[rVV10] C16H4Cl4N4 (space group P-1, No. 2), +1% biaxial strain in the (010) plane, other dimensions held (remark: doubtful): electron effective mass = 4.73 m_e
[DFT-LDA] wurtzite GeSi (space group P63mc, No. 186): stiffness matrix element C33 = 205.1 GPa, stiffness matrix element C44 = 49.24 GPa, νH = 0.209, empirical-model Hv = 9.386 GPa, polycrystalline longitudinal elastic wave velocity vl = 6.445 km s⁻¹, S-wave velocity of the polycrystalline material = 3.910 km s⁻¹